Calculated properties

Compound & Space group & Case & Method & Result \\
\hline
monoclinic Ca$_3$PtSi$_3$ & C2/m, no. 12 & - & DFT (r2SCAN) & states at Fermi level with spin-orbit coupling 0.28 per eV per atom; cohesive energy with spin-orbit coupling 4.40 eV/atom \\
orthorhombic Pd$_2$PtZn$_4$ & Cmmm, no. 65 & - & DFT (r2SCAN) & volume 15.3 Å³/atom \\
monoclinic Ba$_3$AgI$_2$ & C2/m, no. 12 & - & r²SCAN+rVV10 & electrons per atom (filled shells, Ag 4d) 9.9; band centre from the Fermi level (filled shells, Ag 4d) -4.95 eV; electrons per atom (filled shells, Ba 5p) 6.0; band centre from the Fermi level (filled shells, Ba 5p) -14.76 eV; electrons per atom (filled shells, I 5p) 5.7; band centre from the Fermi level (filled shells, I 5p) -5.26 eV \\
orthorhombic SrAgSn$_2$ & Cmcm, no. 63 & Sn-119 Moessbauer spectrometry & DFT (r2SCAN) & mean isomer shift against CaSnO3 or SnO2 2.05 mm/s \\